{"formula": "amorphous SiO2 with 4.1 OH per nm²", "case": "band of the O-H stretch of hydrogen-bonded OH bonded to Si (one mode per cell) at the reacting site before the step O-H* + O-Ru(EtCp)* → (O)2Ru* + EtCpH (earlier: Ru(EtCp)(dmpd) binds at O-H and loses dmpd as Hdmpd; dmpd = 2,4-dimethylpentadienyl), 1.5 nm² cell", "xc": "rev-vdW-DF2", "remark": "one small patch, and a learned potential made the glass", "mean length of the stretching bonds [Å]": 1.028}